Computed values

| Crystal | Symmetry | System | Theory | Remark | Result |
|---|---|---|---|---|---|
| Mo2C | Pbcn | interstitial N diffusion, N on the C site with that atom kicked out in the ground state, along the fastest diffusion direction, [001] | r²SCAN+rVV10 + harmonic transition-state theory on rescaled r²SCAN geometries and vibrations | not checked against measurements; the lowest interstitial has a host atom off its site, which may take a high barrier to reach; in the undisturbed crystal it would dissolve less, bind to vacancies more strongly and perhaps move faster; one saddle of the network is mostly a move of host atoms, with an assumed prefactor; most of the impurity would be trapped at vacancies, so a measured diffusivity would be lower; reaching this path from the most stable site may cost more | log10 of the diffusivity in m²/s (100 °C) -27.5; log10 of the diffusivity in m²/s (400 °C) -18.1; log10 of the diffusivity in m²/s (800 °C) -13.8; activation energy of diffusion (Arrhenius slope at 400 °C) 1.55 eV; log10 of the diffusion prefactor D0 in m²/s (400 °C) -6.5 |
| Mg at the coincidence interface of Ru(0001) with O-terminated α-quartz SiO2(0001) | - | one solute atom per 0.82 nm², matched at 13:4 surface cells, rotated by 13.9°, SiO2 strained by -0.9% and -0.9% | PBEsol | not checked against measurements; an idealized interface, with no sites tried inside the SiO2; a lower, rearranged form isn't counted | segregation energy from a substitutional site in bulk Ru (negative if bound) (most stable site) -3.35 eV |
| amorphous SiO2 with 2.1 OSiMe3 and 2.1 OH per nm² | - | C atom (in C6H10; bonded to 2 C, and to Si of the surface) of reacted 3-hexyne (turned into C7H13 (with CH3 from the slab, on Si)), coverage 0.69 per nm² | PBEsol ΔSCF on r²SCAN+rVV10 geometries | its lab check passed, but had no case like this; one small patch, and a learned potential made the glass; the surface is metastable, as it has a lower form; other products may be lower | core-level C 1s binding energy (from the vacuum level of the adsorbate-free surface, calibrated to one measured line) 288.43 eV |
| amorphous In-Ga oxide (In:Ga = 2:1) | - | Ga atom (bonded to 4 O; 3.62 Å from the defect) at an O vacancy holding one H (charge +1; as H on metal; the missing O was bonded to 4 In; nearest metals In at 2.2 Å, In at 2.2 Å, In at 2.5 Å, In at 2.6 Å and Ga at 3.6 Å) | r2SCAN | not checked against measurements; a learned potential made the glass; without the cell's charged background, about 0.2 eV higher per unit of positive charge; with the core hole its sign may differ | initial-state Ga 1s binding-energy shift (relative to its element's mean in the defect-free film) 0.32 eV; initial-state Ga 1s binding-energy shift (relative to the same atom without the defect) 0.10 eV |